{"compound": "an O vacancy holding one H in amorphous In-Ga oxide (In:Ga = 3:1)", "method": "DFT (r2SCAN)", "remark": "a learned potential made the glass; not checked against measurements", "std. dev. of ΔEr per H over sites, vacancy filled from H2 gas, charge 0 when empty and +1 when filled, Fermi level at the conduction band minimum [eV]": 0.22, "std. dev. of ΔEr per H over sites, vacancy filled from H2 gas, charge +2 when empty and +1 when filled, Fermi level at the conduction band minimum [eV]": 0.45}
{"compound": "doubly H-occupied O vacancy in amorphous indium gallium zinc oxide (In:Ga:Zn = 2:1:2)", "method": "HISS", "remark": "a learned potential made the glass; not checked against measurements", "std. dev. of ΔEr per H over sites, vacancy filled from H2 gas, charge 0 when empty and 0 when filled, Fermi level at the conduction band minimum [eV]": 0.25, "std. dev. of ΔEr per H over sites, vacancy filled from H2 gas, charge +2 when empty and 0 when filled, Fermi level at the conduction band minimum [eV]": 0.32}